AlGaPSb [No. 156], +3% biaxial strain parallel to (0001) / GGA-PBEsol / out-of-plane strain ε⊥ for the (0001) orientation: -1.217 %
GaInS2 [No. 187], +1.5% biaxial strain parallel to (0001) / PBE+D3(BJ) / out-of-plane strain ε⊥ for the (0001) orientation: -0.887 %